Calculated properties

[GGA-PBEsol] barium sulfide (BaS₂) (space group C2/c), substitutional Te impurity at the S site (Te_S), 1 out of 16: substitution energy = 0.8 eV
[MACE-MPA-0 (machine-learned potential)] In2S3 (space group I41/amd), Ge substituting for In (site 1 of 3), 1 in 16: substitution energy = 1.2 eV
[rMS-RPBEl] calcium bismuth antimonide (Ca₄Bi₂Sb) (space group I-42d), substitutional In impurity at the Bi site (In_Bi), 1 out of 8 (remark: doubtful: it includes the strain energy of another functional's geometry): substitution energy = 0.6 eV
[WC] scandium rhodium germanide (ScRhGe) (space group Pnma), substitutional Hf impurity at the Sc site (Hf_Sc), 1 out of 8 (remark: doubtful: it includes the strain energy of another functional's geometry): substitution energy = 0.4 eV
[PET-MAD-S 1.6 (machine-learned potential)] Al₇P₃As₄ (space group P1), substitutional S impurity at the As site (S_As) (site 4 of 4), 1 out of 8: substitution energy = -0.7 eV
[HSE] vanadium aluminum sulfide (V₄AlS₈) (space group F-43m), substitutional Br impurity at the S site (Br_S) (4-fold site), 1 out of 16 (remark: doubtful: the cell isn't fully relaxed): substitution energy = -4.2 eV
[r2SCAN+rVV10] HMnOCl (space group Cmc2₁), substitutional Zn impurity at the Mn site (Zn_Mn), 1 out of 8 (remark: doubtful: it includes the strain energy of another functional's geometry): substitution energy = 0.9 eV
[r²SCAN] titanium oxide (TiO) (space group P-62m), substitutional Co impurity at the Ti site (Co_Ti) (6-fold site), 1 out of 18: substitution energy = 4.0 eV